Simulation summary

At the PBEsol ΔSCF on r2SCAN+rVV10 geometries level, a surface Hf atom (bonded to 6 O, and to N of the adsorbate; 1.5 Å below the adsorbate-free surface's top heavy atom) beside the adsorbed product of the step O-Ta(NtBu)(NEt2)2* + H2O → O-Ta(NtBu)(NEt2)(OH)* + HNEt2 (earlier: Ta(NtBu)(NEt2)3 binds at O-H and loses NEt2 as HNEt2) on OH-terminated m-HfO2(-111) (terminal OH: 2.3 nm⁻², bridging OH: 2.3 nm⁻²) (surface coverage 0.76 nm⁻²) (remark: its lab check passed, but had no case like this; its calibration, in a metal, may not carry over; the product may have lower forms; less sure for a transition metal in a compound) shows a Hf 4f7/2 core ionization energy (relative to the vacuum level of the surface with no adsorbate, calibrated using one experimental peak) of 20.88 eV.